Computed values

Formula & Space group & Case & Theory & Remark & Result \\
\hline
orthorhombic Nb2WVS8 & Pmm2, orthorhombic & - & rVV10 & doubtful & spin polarisation near the Fermi level -15.65 % \\
monoclinic Mg2Cd2Zn2Se5S & C2, monoclinic & - & PET-OMat-S (machine-learned potential) & - & GH 19.29 GPa; Young's modulus (Voigt–Reuss–Hill average) 51.17 GPa; largest normal-mode wavenumber at the simulation cell's Brillouin-zone center 314.6 cm^-1; E_mix (ref. MgCdZnS3 and MgCdZnSe3, both Imm2) -0.152 meV per atom; isotropic Poisson ratio (VRH) 0.327; longitudinal wave velocity of the polycrystalline aggregate 4.119 km s⁻¹ \\
monoclinic Ga2Si2O7 & C2/m, monoclinic & - & r2SCAN & - & average distance between Ga and its 6 nearest neighbours 2.020 Å \\
monoclinic Mg2Nb2O7 & C2/m, monoclinic & - & r2SCAN+rVV10 & - & computed minimum vertical band gap 4.001 eV \\
rhombohedral CaCu3Se3 & R-3, rhombohedral & Pb_Ca, substituted fraction x = 1/4 & LDA & doubtful: it includes the strain energy of another functional's geometry & substitution energy 3.44 eV \\
orthorhombic La5Rh2Au & Fmmm, orthorhombic & neutral Au_La (site 1 of 3), 32-atom host supercell & HSE06 & - & DOS within ~0.4 eV of EF 0.765 states/eV per atom \\
monoclinic Cd8SeSTe6 & Pm, monoclinic & - & Stillinger-Weber (force field) & - & vt (polycrystal) 1.976 km s⁻¹; Debye temperature derived from elastic moduli 206.8 K \\
tetragonal ZrTa2Si2 & P4/mbm, tetragonal & - & MACE-MPA-0 (machine-learned potential) & - & compression modulus 163 GPa \\
MgFe2P2O8 & P1 & neutral Mg interstitial, 26-atom cell & r2SCANh & - & computed energy separation between the highest filled and lowest empty states 1.248 eV; net spin magnetisation per cell 14 Bohr magnetons; largest atomic spin magnetic moment 3.679 Bohr magnetons \\
tetragonal IrIn8O8 & I4/mmm, tetragonal & neutral Ir_In (site 1 of 2), supercell size: 34 atoms, reference: pure elements & SevenNet-0 (machine-learned potential) & - & formation energy E_f 4.34 eV \\
tetragonal Ti3TaRu2 & P4/mmm, tetragonal & - & r2SCAN & - & unit-cell parameter a 3.073 Å; c 9.793 Å; mass density 9.456 g/cm^3; average nearest-neighbor distance ⟨dNN⟩ 2.683 Å; shortest interatomic distance 2.646 Å \\
rhombohedral Sc4In3N7 & R3, rhombohedral & C_N (site 2 of 3), substituted fraction x = 1/14 & r2SCAN & - & unit-cell parameter a 8.564 Å; c 7.940 Å; avg. dopant–NN distance (6 neighbors) 2.298 Å; volumetric strain based on volume per atom 0.896 % \\